First-principles data

Compound  Space group  System  Functional  Remark  Result  expt.
TaYO₄  P2₁/c, No. 14  (010) surface plane, 7.4 Å film  HSE06@PBE  -  theoretical bandgap energy 5.38 eV  bulk TaYO4 (phase not stated): optical gap = 5.0 eV (luminescence excitation spectrum)
ordered W₀.₅Mo₀.₅O₃  Pm, No. 6  -  HSE06  -  theoretical width of the largest electronic gap close to EF 2.634 eV; theoretical HOMO-LUMO energy gap ΔEHL 2.634 eV  -
ordered W₀.₅Mo₀.₅SSe  Cm, No. 8  2D sheet, 1 layer  HSE06@PBE  -  ionization energy 5.63 eV  -
ordered In₀.₅Ga₀.₂₅Al₀.₂₅As₀.₇₅P₀.₂₅  Pmm2, No. 25  -  PBE+D3  -  average volume per atom 25.3 Å³/atom  -
BaB₆  R3̄m, No. 166  neutral interstitial O atom, under +3% of biaxial strain in the (111) plane, 28-atom cell, Ba-rich  PBE  doubtful: it includes the strain energy of another functional's geometry  E_form -1.57 eV  -
Ga₃PAsSb  Imm2, No. 44  (100) surface plane, 10.1 Å film  LDA  -  theoretical bandgap energy 0.34 eV  -
GeBiSbTe₄  R3m, No. 160  2D sheet, 1 layer  rev-vdW-DF2  -  theoretical bandgap energy 0.35 eV  bulk GeBiSbTe4 (trigonal, R-3m): band gap = 0.2 eV
InAs  -  neutral antisite As on the In sublattice, 32-atom cell  HSEsol  -  theoretical width of the largest electronic gap close to EF 0.739 eV; theoretical HOMO-LUMO energy gap ΔEHL 0.739 eV  undoped InAs (sphalerite, F-43m): band gap = 0.36 eV (at Γ)
HfInCuO₄  Imma, No. 74  -  r²SCAN  -  harmonic average of the effective mass of holes over crystal directions 2.062 mₑ  -
CdZnTe2  R3m  neutral Cd vacancy, 28-atom cell  PBE  -  average outward relaxation of the first-neighbor shell around the defect -0.285 Å; largest atomic shift in the host crystal 0.340 Å  -
α-MgSO₄  -  Cu dopant on a Mg site, 25% Cu  PBE+D3  -  total spin magnetic moment of the cell 1 μ_B; max. atomic spin moment ms 0.795 μ_B  -
ordered Hf₀.₅Zr₀.₅S₂  P2/m, No. 10  neutral antisite Zr on the Hf sublattice, 24-atom cell  PBE0@PBE  -  theoretical width of the largest electronic gap close to EF 2.508 eV; theoretical HOMO-LUMO energy gap ΔEHL 2.508 eV  -
CoRh  P6̄m2, No. 187  (112̄0) surface plane, 7.9 Å film  LDA  doubtful: it includes the strain energy of another functional's geometry  E_surf 3.20 J/m2  -
TiSi3C4  P3m1  -  PET-MAD-S 1.6 (machine-learned potential)  -  average volume per atom 11.0 Å³/atom  -
V₂ZrCN₂  P3m1, No. 156  (112̄0) surface plane, 6.1 Å film  r²SCAN  -  density of states within about 0.2 eV of the Fermi energy 0.443 states/eV per atom  -
CdZn4Se5  I-4m2  (100) surface, 6.2 Å film  PBE  -  mean nearest-neighbour (NN) spacing 2.465 Å; slab thickness between the outermost nuclei 4.590 Å; shortest nearest-neighbor distance 2.426 Å  -
TlGeF₃  -  Cd dopant on a Tl site in a sheet, 1 in 4  PBEsol  doubtful  CBM depth below vacuum 3.52 eV  -
RuB2-type OsB₂  -  (100) surface plane, 7.2 Å film  PBE  -  E_vac − EF 5.10 eV  -
CuNiAl  I4mm  (100) surface, 4.4 Å film  PBEsol  doubtful: it includes the strain energy of another functional's geometry  E_surf 2.19 J/m2  -
MgSiP₂  Pna2₁, No. 33  (010) surface plane, 8.1 Å film  PBE  -  CBM depth below vacuum 4.00 eV  -
ordered Ga₀.₅Al₀.₅N  P3m1, No. 156  -  LDA  -  theoretical width of the largest electronic gap close to EF 2.943 eV; theoretical HOMO-LUMO energy gap ΔEHL 2.943 eV  -
Sr₄H₃F₅  P4̄3m, No. 215  -  PBE+D3(BJ)  -  harmonic average of the effective mass of holes over crystal directions 4.957 mₑ; largest normal-mode wavenumber at the simulation cell's Brillouin-zone center 894.7 cm^-1; mixing energy relative to SrF₂ and SrH₂ in the Fm3̄m structure 2.485 meV/atom  -
CoNiO2  R-3m  Fe substituting for Ni, 1 in 7  PBE  -  density of states within about 0.4 eV of the Fermi energy 0.720 states/eV per atom; spin polarization ratio near the Fermi energy -57.67 %; total spin magnetic moment of the cell 3.571 μ_B; max. atomic spin moment ms 3.672 μ_B  -
SnAlCu₃Ag₃  Pm, No. 6  -  r²SCAN  -  lattice constant a 4.800 Å; b lattice parameter 4.412 Å; unit-cell parameter c 5.874 Å  -
In3Ga3Al2N8  Pm  -  GFN1-xTB (tight binding)  -  average volume per atom 14.2 Å³/atom  -
Ru₂WNb₂Ta  P4mm, No. 99  Bi dopant on a Ta site, 1 in 4  PBEsol  -  substitutional energy 2.62 eV  -
CdSnO3  C2/m  -  PBE  -  average volume per atom 14.1 Å³/atom  -
ordered PbAl₀.₅Ga₁.₅O₄  P1, No. 1  -  PBEsol  -  heat of formation -1.93 eV per atom  -
Cr₂VO₆  P4₂/mnm, No. 136  (001) surface plane, 17.1 Å film  RPBE  -  net magnetization 0.56 μB per atom  -
LiF  -  neutral vacant F site, 32-atom cell  HSE06@PBE  -  theoretical width of the largest electronic gap close to EF 7.023 eV; theoretical HOMO-LUMO energy gap ΔEHL 2.338 eV; total spin magnetic moment of the cell 1 μ_B; max. atomic spin moment ms 0.025 μ_B  undoped LiF (Fm-3m): band gap = 13.6 eV (direct)
NiPtSi₂  Pmc2₁, No. 26  (010) surface plane, 5.8 Å film  LDA  -  E_vac − EF 4.82 eV  -
CuScSi  -  (101̄0) slab, about 11 Å thick (on the ordered crystal's own axes), with Cd for the outermost Sc  PBEsol  -  E_vac − EF 4.49 eV  -